Simulation summary

According to HISS, Si-site Ga neighboring interstitial H (Ga_Si–H_i) in α-quartz SiO2 [P3221] (total magnetic moment 0 μB for q = 0 and 1 μB for q = -1) (remark: it has rearranged away from the named sites; one charge is never the lowest (negative U); one vibration describes it poorly; such values missed their lab check) has a SHR in charge state 0, from the geometry of charge state -1 of 80, a 1D effective phonon energy ħΩ, charge 0, 0/-1 CCD of 35 meV, a 1D effective phonon energy ħΩ, charge -1, 0/-1 CCD of 33 meV and a 0 K emission peak width (FWHM) for capture of a VBM hole by the -1 charge state of 0.60 eV.
At the DD-r²SCAN level, O-site C neighboring interstitial H (C_O–H_i) in monoclinic HfO2 [P21/c] (O site surrounded by 3 Hf atoms averaging 2.08 Å away, m_tot(q = +1) = 0 μB, m_tot(q = 0) = 1 μB) (remark: it has rearranged away from the named sites; a lower electronic state was found; one charge is never the lowest (negative U); one vibration describes it poorly; from an extrapolated curve; such values missed their lab check) shows a SHR in charge state 0, from the geometry of charge state +1 of 72.